Computed values

cubic Ni₄TiMg [F-43m], neutral magnesium monovacancy, supercell of 24 atoms
functional: MS2
electronic density of states near the Fermi level (within about 0.4 eV): 0.829 states/eV per atom

trigonal Hf₂CN₄ [P-3m1], (11-20) slab, 8.8 Å slab
functional: r2SCAN
calculated band gap Eg: 2.28 eV

TaNb2WSe8 [Pmm2], neutral O interstitial, 24-atom cell
functional: rVV10
electronic density of states near the Fermi level (within about 0.4 eV): 0.491 states/eV per atom

BaIn3Bi, (100) film, about 7 Å thick
functional: HSE06
remark: doubtful
electronic density of states near the Fermi level (within about 0.2 eV): 0.377 states/eV per atom